Simulation summary

| Compound | Symmetry | System | Functional | Result |
|---|---|---|---|---|
| ordered In<sub>0.6</sub>Ga<sub>0.4</sub>Sb | I-4m2 | +4.5% shear deformation between [110] and [001] | r2SCAN | mean distance to the nearest neighbour 2.728 Å; shortest distance from In to its first shell of neighbours 2.800 Å; longest distance from In to its first shell of neighbours 2.835 Å |
| CuHfPd | I4mm | (110) in-plane biaxial strain of -1.5%, no out-of-plane cell relaxation | r2SCAN | mean distance to the nearest neighbour 2.720 Å; shortest distance from Hf to its first shell of neighbours 2.725 Å; longest distance from Hf to its first shell of neighbours 2.761 Å |
| Co<sub>3</sub>Pt | Pm-3m | cell parameters taken from PtCu<sub>3</sub> | PBEsol | mean distance to the nearest neighbour 2.594 Å; mean distance from the Co site to its 12 nearest neighbours 2.594 Å |
| CGe | Imm2 | cell parameters taken from SiC | rev-vdW-DF2 | mean distance to the nearest neighbour 1.727 Å; mean distance from the Ge site to its first shell of neighbours 1.794 Å |
| Co<sub>2</sub>MnTi<sub>8</sub>W | C2/m | +3% shear deformation between [100] and [010] | r2SCAN | mean distance to the nearest neighbour 2.570 Å; shortest distance from Mn to its first shell of neighbours 2.542 Å; longest distance from Mn to its first shell of neighbours 2.586 Å |
| BaAl2TiO6 | P4/mmm | on the lattice of BaAl2HfO6 | r2SCAN | mean distance to the nearest neighbour 1.987 Å; mean distance from the Ti site to its 12 nearest neighbours 2.502 Å |
| SnSiC2 | R3m | on the lattice of GeSiC2 | r2SCAN+rVV10 | mean distance to the nearest neighbour 1.743 Å; mean distance from the Sn site to its 3 nearest neighbours 2.042 Å |
| Cd<sub>2</sub>O<sub>4</sub>Ti | P4<sub>3</sub>22 | cell parameters taken from Zn<sub>2</sub>TiO<sub>4</sub> | r2SCAN | mean distance to the nearest neighbour 1.927 Å; mean distance from the Cd site to its first shell of neighbours 2.118 Å |